Calculated properties

When HfTi3O8 in P3m1 is calculated with DFT-PBE, the enthalpy of formation is -3.07 eV atom⁻¹.

We ran PET-OMAD-S (machine-learned potential) on a 2D slab of HfNbSe₄ in P2/m, monoclinic (number of layers: 1) (remark: doubtful: it includes the strain energy of another functional's geometry) and found that its enthalpy of formation is -1.03 eV atom⁻¹.

When Cd₂Zn₂S₃Te in P3m1, trigonal is calculated with DFT-PBE, the enthalpy of formation is -0.58 eV atom⁻¹.

When zinc-blende ZnS in F4̄3m, cubic is calculated with revPBE+D3 (remark: doubtful: it includes the strain energy of another functional's geometry), the enthalpy of formation is -0.92 eV atom⁻¹. Measurements on it find a formation enthalpy of -49.2 kcal/mol, or -1.07 eV/atom (zinc blende, 298 K).

When YBiSSe2 in R3m is calculated with SCAN (remark: doubtful: it includes the strain energy of another functional's geometry), the enthalpy of formation is -1.29 eV atom⁻¹.

When Al2Ga2Te2SeS in P3m1 is calculated with PET-OMAD-S+D3(BJ) (machine-learned potential), the enthalpy of formation is -0.38 eV atom⁻¹.

We ran DFT-PBEsol on orthorhombic tridymite (silicon(IV) oxide) in C222₁, orthorhombic and found that its enthalpy of formation is -2.86 eV atom⁻¹. Measurements on SiO2 (alpha quartz, P3121) find a formation enthalpy of -910.94 kJ/mol.

We ran DFT-PBEsol on InAl4P5 in R3m and found that its enthalpy of formation is -0.48 eV atom⁻¹.

When α-Bi₂Pd in C2/m, monoclinic is calculated with DFT-PBE, the enthalpy of formation is -0.23 eV atom⁻¹.

We ran BLYP on Ta2TiC3 in Immm (remark: doubtful: it includes the strain energy of another functional's geometry) and found that its enthalpy of formation is -0.84 eV atom⁻¹.

When CuO in P42/mmc is calculated with DFT-PBEsol, the enthalpy of formation is -0.58 eV atom⁻¹. Experiment gives CuO (tenorite, C2/c) a formation enthalpy of -157.3 kJ/mol (298 K).

We ran DFT-PBE on TaNbAsP in Pc, monoclinic and found that its enthalpy of formation is -0.79 eV atom⁻¹.